We ran HISS on C5H10N10S2 in P-1 and found that its electron effective mass is 2.56 m_0.

We ran r2SCAN+rVV10 on Ti₃Te₄ in R3̄m and found that its ΔEf is -0.5 eV atom⁻¹.

When C9H3F2NO2S in C2/c is calculated with r2SCAN+D3(BJ), the F-site bond distance averaged over the first neighbor shell is 1.336 angstrom.

When Mg4ZnGa in P4/mmm (+3% uniaxial strain along [100], other dimensions held) is calculated with DFT (r2SCAN), the mean nearest-neighbour distance is 2.871 angstrom, the shortest bond length from Zn to its first coordination sphere is 2.855 angstrom and the longest Zn–X distance (X = first-shell neighbor) is 2.855 angstrom.

When V₂MgO₂F₈ in C2/m (-1% isotropic strain within the (001) plane) is calculated with rev-vdW-DF2, the average volume per atom is 14 Å³/atom.

When PdMnSb₄ in P2/m (spin spiral with a rotation angle of 90°) is calculated with DFT (PBEsol), the average volume per atom is 21 Å³/atom.

We ran hybrid DFT (HSE06) on ilmenite-type VCuO₃ in R3̄ and found that its calculated minimum vertical band gap is 1.463 eV.

We ran hybrid DFT (HSE06) on UCoBa₂O₆ in Fm3̄m (remark: doubtful) and found that its electronic DOS in a window of about ±0.2 eV centered on the Fermi energy is 0.469 states/eV per atom and its spin polarisation in the vicinity of the Fermi level is -100 %.

When NbZrO₄ in R3̄m is calculated with SevenNet-l3i5 (machine-learned potential), the ΔEf is -2.7 eV atom⁻¹.

We ran DFT (PBEsol) on SnNiMn in F4̄3m and found that its electronic DOS in a window of about ±0.2 eV centered on the Fermi energy is 0.564 states/eV per atom, its mean magnitude of the group velocity on the Fermi surface is 4.777 10⁵ m/s, its spin polarisation in the vicinity of the Fermi level is 7.81 %, its Voigt–Reuss–Hill shear modulus is 43.71 GPa, its Hill Young's modulus EH is 115.9 GPa and its stiffness matrix element C11 is 168.8 GPa.

When BiHf₂N in R3m is calculated with DFT (PBEsol), the electronic DOS in a window of about ±0.2 eV centered on the Fermi energy is 0.499 states/eV per atom and the mean magnitude of the group velocity on the Fermi surface is 5.377 10⁵ m/s.

We ran WC on SnSrAg₂Se₄ in I4̄2m and found that its electronic DOS in a window of about ±0.2 eV centered on the Fermi energy is 0.061 states/eV per atom.